Task: estimate the DFT-HSE06 result for ordered Ba0.5Ca0.5Te (P4/mmm, #123).
Answer: volume 38.6 Å³/atom

Task: estimate the PET-MAD-S 1.6 (machine-learned potential) result for As2 Sc3 Te1 (C2/m, #12).
Answer: volume 22.1 Å³/atom

Q: What does PET-OMAD-S (machine-learned potential) give for Ga6In2As7Sb (Cm)?
A: The volume is 24.7 Å³/atom.

Task: estimate the r²SCAN+D4 result for lithium cadmium indium selenide (LiCdInSe3) (P1, #1).
Answer: volume 26.7 Å³/atom